Simulation summary

DFT-PBE run on orthorhombic BaK2Si4 (No. 46) finished: formation energy from the elements = -0.17 eV atom⁻¹
DFT (LDA) run on Sc2Ge2Te5 (P-3m1) finished: cell volume per atom = 27.1 Å3/atom
DFT-PBE run on tetragonal CaCsClI2 (No. 123) finished: m_e* = 0.62 mₑ
rSCAN run on monoclinic InAlScYN4 (No. 8), +1.2% [001] uniaxial strain finished: m_e* = 0.46 mₑ